First-principles data

With DFT (r2SCAN), we obtain for Ra$_{8}$In$_{8}$O$_{19}$ in Cm a phonon thermal conductivity κ$_{ph}$ in the direction where it is highest, from the Boltzmann equation with r2SCAN at room temperature of 1.82 W/m-K.
Calculations on In3AlN4 in Cm with r²SCANh yield a theoretical band gap E$_{g}$ of 1.37 eV.
With DFT (r2SCAN), we obtain for the Ce$_{5}$Hf$_{2}$O$_{12}$ (10-1) surface in C2/m a work function of 2.22 eV.
With r²SCAN+rVV10, we obtain for the (114) surface of Mg3CdTe4 in P-4m2 a surface energy per unit area of 0.45 J/m².
Calculations on CdTa2O6 in Pbcn with hybrid DFT (HSE06) yield a κ$_{ph}$ at room temperature along the most thermally conductive direction, from the BTE at the HSE06 level of 4.51 W/m-K.
Calculations on the (10-11) surface of Zr2N in P-31m with DFT (r2SCAN) yield a surface energy per unit area of 2.04 J/m².
With a photodiode's simulation (drift-diffusion, with HSE06's gap and AMSET on r²SCAN's bands), we obtain for silver metagermanate (Ag$_{2}$GeO$_{3}$) in P2$_{1}$2$_{1}$2$_{1}$ a photodiode 3 dB bandwidth of 1.89 GHz, a η × f$_{3dB}$ of 1.89 GHz, a saturation photocurrent density of 83.6 A/cm² and a quantum efficiency at a wavelength of 355 nm of 100 %.
With strained cells' levels (r²SCAN, without spin-orbit coupling), we obtain for Li$_{2}$SiS$_{3}$ in Cmc2$_{1}$ a hole deformation potential Ξ$_{h}$ of 2.3 eV.
Calculations on GaAlN$_{2}$ in P3m1 with r²SCAN+rVV10 with independent particles and HSE06's gap, at long wavelengths yield an independent-particle birefringence Δn in the long-wavelength limit of 0.035 and a long-wavelength refractive index (IPA) of 2.10.
With DFT (r2SCAN), we obtain for Ti$_{3}$Zn$_{2}$O in P4$_{1}$32 (remark: the magnetic order is undecided) a largest local moment of 0.32 Bohr magnetons, a volume magnetization μ$_{0M}$ of 0.24 T and a magnitude of the spin polarization at the Fermi level of 34 %.
Calculations on the Sc$_{2}$MgGe$_{2}$ (221) surface in P4/mbm with DFT (r2SCAN) yield a surface energy per unit area of 1.33 J/m².
Calculations on hexagonal close-packed zinc with DFT (r2SCAN) yield a ΔE$_{f}$ of 0.00 eV per atom.